According to HSE06-D3(BJ)//r²SCAN+rVV10, the reaction O-AlMe2* + N2O → O-AlMe(OMe)* + N2 (oxidant's insertion; following O-H* + AlMe3 → O-AlMe2* + CH4; the grafted Al is bonded to one O and one OH of the surface) on α-cristobalite SiO2(101) terminated by 4.9 non-geminal single silanol groups per nm² (1.63 nm² cell) (remark: not checked against measurements) has an adsorption energy before reaction (negative if bound) of -0.30 eV, a reaction energy (from the separated reactants to the separated products) of -3.65 eV, a reaction energy (from the separated reactants to the adsorbed products, before desorption) of -3.79 eV and a desorption energy of the gaseous product of 0.14 eV.
At the RPBE//r²SCAN+rVV10 level, the etch step (*Si)GeCl3 + H(g) → *Si• + GeHCl3(g) (H• breaking the last Ge-Si back bond, from the Ge side) on Si(111) with one H bonded to every outermost Si atom (1.15 nm² cell) (remark: not checked against measurements) shows an adsorption energy before reaction (negative if bound) of 0.06 eV and a reaction energy (from the separated reactants to the separated products) of -1.22 eV.
At the HSE06-D3(BJ)//r²SCAN+rVV10 with a ωB97M-V cluster correction level, the etch step (*N)2(*NH)SiF + H2O(g) → (*N)2SiF(OH)···*NH2 (H2O adding across the Si-N back bond (to *NH); biaxially strained by +2%) on β-Si3N4(0001) with 6.0 NH2 and 6.0 NH per nm² (1.56 nm² cell) (remark: not checked against measurements) shows an adsorption energy before reaction (negative if bound) of -0.41 eV and a reaction energy (from the separated reactants to the product) of 0.59 eV.
At the rev-vdW-DF2//r²SCAN+rVV10 level, the reaction NH3(g) → NH2* + H* (dissociative adsorption; NH2 goes to the Si atom and H to the Ge atom) at the two atoms of one dimer (bare Si and bare Ge) on 2×1-reconstructed Si(001), otherwise H-terminated (2.36 nm² cell) (remark: not checked against measurements) shows an adsorption energy before reaction (negative if bound) of -1.32 eV and a reaction energy (from the separated reactants to the product) of -1.78 eV.
At the HSE06-D3(BJ)//r²SCAN+rVV10 level, the reaction O-H* + ZrCl4 → O-ZrCl3* + HCl (first ligand exchange) on hydroxylated monoclinic HfO2(001), with 7.6 bridging OH per nm² (1.06 nm² cell) (remark: not checked against measurements) shows an adsorption energy before reaction (negative if bound) of -3.11 eV, a reaction energy (from the separated reactants to the separated products) of -1.77 eV, a reaction energy (from the separated reactants to the separated products, at the best site found) of -2.21 eV, a reaction energy (from the separated reactants to the adsorbed products, before desorption) of -2.39 eV and a desorption energy of the gaseous product of 0.62 eV.
According to HSE06-D3(BJ)//r²SCAN+rVV10, the etch step *Al + *OH + HF(g) → *Al-F + H2O(g) (HF turning OH into H2O; once the site has reacted with 1 HF) on bare α-Al2O3(0001) (1.37 nm² cell) (remark: not checked against measurements) has an adsorption energy before reaction (negative if bound) of -0.63 eV and a reaction energy (from the separated reactants to the separated products, at the best site found) of -0.04 eV.
According to rev-vdW-DF2//r²SCAN+rVV10, the reaction SiH2Cl2(g) → SiH2Cl* + Cl* (dissociative adsorption; the two halves go to facing atoms of two dimer rows) at whichever two nearby dimer atoms give the lowest path (bare Ge and bare Ge) on clean Ge(001)-(2×1) surface, εxx = εyy = −3.0% (2.41 nm² cell) (remark: not checked against measurements) has an adsorption energy before reaction (negative if bound) of -0.37 eV and a reaction energy (from the separated reactants to the product) of -0.92 eV.